Calculated properties

At the r2SCAN+rVV10 level, a top Sc atom (originally bonded to 6 F) carrying 1 NH3 on six-coordinated surface site of ScF3(100) (1.62 nm² cell) (remark: a state may be metastable) shows a Bader charge of the Sc atom of 2.26 e, a total Bader charge of the ligands of 0.10 e, an outward displacement of the Sc atom of -0.21 Å, a length of the Sc atom's shortest bond to the surface of 1.97 Å and a number of the Sc atom's remaining bonds to the surface of 5.